Cu2MnHfS4 (I-42m); r²SCAN and PBEsol+U (remark: signs depend on the cell's orientation); piezoelectric strain coefficient (d14): 4.9 pC/N; piezoelectric strain coefficient (d36): 4.6 pC/N
monoclinic GeNb₂O₆ (Cc); DFT (r2SCAN) (remark: signs depend on the cell's orientation); piezoelectric strain coefficient (d11): 4.4 pC/N; piezoelectric strain coefficient (d12): 0.9 pC/N; piezoelectric strain coefficient (d13): 0.7 pC/N; piezoelectric strain coefficient (d15): 3.6 pC/N; piezoelectric strain coefficient (d24): 11.9 pC/N; piezoelectric strain coefficient (d26): -1.4 pC/N
monoclinic lanthanum dititanate (P2₁); DFT (r2SCAN) (remark: signs depend on the cell's orientation); piezoelectric strain coefficient (d34): -3.9 pC/N; piezoelectric strain coefficient (d36): -0.6 pC/N
InS (R3m); DFT (r2SCAN) (remark: signs depend on the cell's orientation); piezoelectric strain coefficient (d15): 72.1 pC/N; piezoelectric strain coefficient (d22): 11.0 pC/N; piezoelectric strain coefficient (d31): -8.0 pC/N; piezoelectric strain coefficient (d33): 200 pC/N
triclinic ZnInAlTe₂Se₂ (P1); r²SCAN+rVV10 and r²SCAN (remark: signs depend on the cell's orientation); piezoelectric strain coefficient (d21): -0.3 pC/N; piezoelectric strain coefficient (d22): 0.5 pC/N; piezoelectric strain coefficient (d23): 0.2 pC/N; piezoelectric strain coefficient (d24): -0.5 pC/N; piezoelectric strain coefficient (d25): -4.4 pC/N; piezoelectric strain coefficient (d26): 0.7 pC/N
monoclinic BiGa₂Al(BO₃)₄ (C2); DFT (r2SCAN) (remark: signs depend on the cell's orientation); piezoelectric strain coefficient (d14): 3.4 pC/N; piezoelectric strain coefficient (d16): -0.1 pC/N; piezoelectric strain coefficient (d21): -4.0 pC/N; piezoelectric strain coefficient (d22): 3.3 pC/N; piezoelectric strain coefficient (d23): 0.7 pC/N; piezoelectric strain coefficient (d25): 2.1 pC/N
orthorhombic Ca₃In₂O₆ (calcium indium oxide) (Pmc2₁); DFT (r2SCAN) (remark: signs depend on the cell's orientation); piezoelectric strain coefficient (d15): 0.3 pC/N; piezoelectric strain coefficient (d24): -1.4 pC/N; piezoelectric strain coefficient (d31): 2.0 pC/N; piezoelectric strain coefficient (d32): 0.3 pC/N; piezoelectric strain coefficient (d33): -6.8 pC/N
triclinic Ag₂NiGeS₄ (P1); r²SCAN and PBEsol+U (remark: signs depend on the cell's orientation); piezoelectric strain coefficient (d11): 1.0 pC/N; piezoelectric strain coefficient (d12): -2.5 pC/N; piezoelectric strain coefficient (d13): 2.3 pC/N; piezoelectric strain coefficient (d14): 13.9 pC/N; piezoelectric strain coefficient (d15): 3.2 pC/N; piezoelectric strain coefficient (d16): -6.5 pC/N
Zn2SnSiN4 (I-4); DFT (r2SCAN) (remark: signs depend on the cell's orientation); piezoelectric strain coefficient (d14): -4.4 pC/N; piezoelectric strain coefficient (d15): -0.8 pC/N; piezoelectric strain coefficient (d31): -1.0 pC/N; piezoelectric strain coefficient (d36): -3.2 pC/N
wurtzite-stannite Cu₂MnSiSe₄; r²SCAN and HSE06 (remark: signs depend on the cell's orientation); piezoelectric strain coefficient (d15): 0.0 pC/N; piezoelectric strain coefficient (d24): 1.7 pC/N; piezoelectric strain coefficient (d31): 1.6 pC/N; piezoelectric strain coefficient (d32): 1.1 pC/N; piezoelectric strain coefficient (d33): -2.4 pC/N
orthorhombic Mg₂GaSbN₄ (Pmn2₁); DFT (r2SCAN) (remark: signs depend on the cell's orientation); piezoelectric strain coefficient (d15): 6.1 pC/N; piezoelectric strain coefficient (d24): 4.2 pC/N; piezoelectric strain coefficient (d31): 2.2 pC/N; piezoelectric strain coefficient (d32): 4.1 pC/N; piezoelectric strain coefficient (d33): -7.0 pC/N
orthorhombic BaAgP₃O₉ (P2₁2₁2₁); DFT (r2SCAN) (remark: signs depend on the cell's orientation); piezoelectric strain coefficient (d14): -3.0 pC/N; piezoelectric strain coefficient (d25): 1.2 pC/N; piezoelectric strain coefficient (d36): 4.2 pC/N
orthorhombic Cu₂SiSe₃ (Cmc2₁); DFT (r2SCAN) (remark: signs depend on the cell's orientation); piezoelectric strain coefficient (d15): 0.8 pC/N; piezoelectric strain coefficient (d24): 3.0 pC/N; piezoelectric strain coefficient (d31): 1.0 pC/N; piezoelectric strain coefficient (d32): -0.6 pC/N; piezoelectric strain coefficient (d33): -1.6 pC/N
ZnGa2Te3Se (P1); r²SCAN+rVV10 and r²SCAN (remark: signs depend on the cell's orientation); piezoelectric strain coefficient (d21): -0.7 pC/N; piezoelectric strain coefficient (d22): 1.2 pC/N; piezoelectric strain coefficient (d23): -0.3 pC/N; piezoelectric strain coefficient (d24): 0.2 pC/N; piezoelectric strain coefficient (d25): -1.2 pC/N; piezoelectric strain coefficient (d26): -0.4 pC/N
orthorhombic AgCuIn₂Sn₂S₈ (Imm2); DFT (r2SCAN) (remark: signs depend on the cell's orientation); piezoelectric strain coefficient (d15): 2.3 pC/N; piezoelectric strain coefficient (d24): -4.5 pC/N; piezoelectric strain coefficient (d31): 1.4 pC/N; piezoelectric strain coefficient (d32): -1.4 pC/N; piezoelectric strain coefficient (d33): -0.2 pC/N
half-Heusler LuNiBi; DFT (r2SCAN) (remark: signs depend on the cell's orientation); piezoelectric strain coefficient (d14): 4.8 pC/N
tetragonal Ag₂CuTaTe₄ (silver copper tantalum telluride) (P-42m); r²SCAN+rVV10 and r²SCAN (remark: signs depend on the cell's orientation); piezoelectric strain coefficient (d14): 6.7 pC/N; piezoelectric strain coefficient (d36): 11.3 pC/N
monoclinic CaLaFeMoO₆ (Pc); r²SCAN+U and HSE06 (remark: signs depend on the cell's orientation); piezoelectric strain coefficient (d31): -0.3 pC/N; piezoelectric strain coefficient (d32): 0.9 pC/N; piezoelectric strain coefficient (d33): -0.7 pC/N; piezoelectric strain coefficient (d35): 0.7 pC/N
orthorhombic BaGe₆N₈ (Imm2); DFT (r2SCAN) (remark: signs depend on the cell's orientation); piezoelectric strain coefficient (d15): -2.9 pC/N; piezoelectric strain coefficient (d24): 5.2 pC/N; piezoelectric strain coefficient (d31): -3.2 pC/N; piezoelectric strain coefficient (d32): 2.1 pC/N; piezoelectric strain coefficient (d33): -2.3 pC/N
monoclinic HfV₂O₆ (hafnium vanadium oxide) (Cm); r²SCAN+U and HSE06 (remark: signs depend on the cell's orientation); piezoelectric strain coefficient (d31): -3.9 pC/N; piezoelectric strain coefficient (d32): 1.7 pC/N; piezoelectric strain coefficient (d33): 6.7 pC/N; piezoelectric strain coefficient (d35): 9.2 pC/N
CaAsP (C2); DFT (r2SCAN) (remark: signs depend on the cell's orientation); piezoelectric strain coefficient (d14): -2.2 pC/N; piezoelectric strain coefficient (d16): 1.0 pC/N; piezoelectric strain coefficient (d21): 0.0 pC/N; piezoelectric strain coefficient (d22): 1.3 pC/N; piezoelectric strain coefficient (d23): -1.6 pC/N; piezoelectric strain coefficient (d25): -5.5 pC/N
wurtz-stannite Ag₂CdSiS₄; DFT (r2SCAN) (remark: signs depend on the cell's orientation); piezoelectric strain coefficient (d15): -12.0 pC/N; piezoelectric strain coefficient (d24): -17.4 pC/N; piezoelectric strain coefficient (d31): -2.4 pC/N; piezoelectric strain coefficient (d32): -7.6 pC/N; piezoelectric strain coefficient (d33): 9.4 pC/N
CuAlTeSe (Cc); DFT (r2SCAN) (remark: signs depend on the cell's orientation); piezoelectric strain coefficient (d11): -0.7 pC/N; piezoelectric strain coefficient (d12): 0.2 pC/N; piezoelectric strain coefficient (d13): 0.6 pC/N; piezoelectric strain coefficient (d15): 0.1 pC/N; piezoelectric strain coefficient (d24): 0.1 pC/N; piezoelectric strain coefficient (d26): -0.1 pC/N
hexagonal BaPdO₃ (barium palladium oxide) (P6₃cm); DFT (r2SCAN) (remark: signs depend on the cell's orientation); piezoelectric strain coefficient (d15): -2.0 pC/N; piezoelectric strain coefficient (d31): -1.0 pC/N; piezoelectric strain coefficient (d33): -2.6 pC/N
triclinic Sr₃LaMn₂W₂O₁₂ (P1); r²SCAN+U and HSE06 (remark: signs depend on the cell's orientation); piezoelectric strain coefficient (d11): -0.5 pC/N; piezoelectric strain coefficient (d12): 0.9 pC/N; piezoelectric strain coefficient (d13): -0.2 pC/N; piezoelectric strain coefficient (d14): -1.5 pC/N; piezoelectric strain coefficient (d15): -0.9 pC/N; piezoelectric strain coefficient (d16): -3.7 pC/N
triclinic ZnAl₂Se₃S (P1); DFT (r2SCAN) (remark: signs depend on the cell's orientation); piezoelectric strain coefficient (d21): -0.1 pC/N; piezoelectric strain coefficient (d22): 0.1 pC/N; piezoelectric strain coefficient (d23): 0.2 pC/N; piezoelectric strain coefficient (d24): -0.2 pC/N; piezoelectric strain coefficient (d25): -2.5 pC/N; piezoelectric strain coefficient (d26): -0.1 pC/N
orthorhombic MnFe(PO₄)₂ (Pmc2₁); r²SCAN+U and HSE06 (remark: signs depend on the cell's orientation); piezoelectric strain coefficient (d15): -5.2 pC/N; piezoelectric strain coefficient (d24): 5.7 pC/N; piezoelectric strain coefficient (d31): 0.3 pC/N; piezoelectric strain coefficient (d32): 1.8 pC/N; piezoelectric strain coefficient (d33): 0.4 pC/N
CoTiV4O12 (C2); r²SCAN+U and HSE06 (remark: signs depend on the cell's orientation); piezoelectric strain coefficient (d14): -3.2 pC/N; piezoelectric strain coefficient (d16): -9.7 pC/N; piezoelectric strain coefficient (d21): -12.8 pC/N; piezoelectric strain coefficient (d22): 4.7 pC/N; piezoelectric strain coefficient (d23): 8.0 pC/N; piezoelectric strain coefficient (d25): 13.5 pC/N
triclinic InPSe₃S (P1); r²SCAN+rVV10 and r²SCAN (remark: signs depend on the cell's orientation); piezoelectric strain coefficient (d31): 5.7 pC/N; piezoelectric strain coefficient (d32): -4.0 pC/N; piezoelectric strain coefficient (d33): -2.6 pC/N; piezoelectric strain coefficient (d34): 0.4 pC/N; piezoelectric strain coefficient (d35): 3.7 pC/N; piezoelectric strain coefficient (d36): -11.5 pC/N
triclinic ZnInGaSe₃S (P1); r²SCAN+rVV10 and r²SCAN (remark: signs depend on the cell's orientation); piezoelectric strain coefficient (d11): 0.3 pC/N; piezoelectric strain coefficient (d12): -0.2 pC/N; piezoelectric strain coefficient (d13): -0.1 pC/N; piezoelectric strain coefficient (d14): 4.6 pC/N; piezoelectric strain coefficient (d15): 1.6 pC/N; piezoelectric strain coefficient (d16): 0.3 pC/N
Cu2O3 (Fdd2); DFT (r2SCAN) (remark: signs depend on the cell's orientation); piezoelectric strain coefficient (d15): 5.2 pC/N; piezoelectric strain coefficient (d24): 1.2 pC/N; piezoelectric strain coefficient (d31): 1.7 pC/N; piezoelectric strain coefficient (d32): 2.4 pC/N; piezoelectric strain coefficient (d33): -3.6 pC/N
monoclinic Ca₂LaRuO₆ (calcium lanthanum ruthenium oxide) (Pc); r²SCAN and HSE06 (remark: signs depend on the cell's orientation); piezoelectric strain coefficient (d31): -1.7 pC/N; piezoelectric strain coefficient (d32): 2.1 pC/N; piezoelectric strain coefficient (d33): -0.3 pC/N; piezoelectric strain coefficient (d35): -5.5 pC/N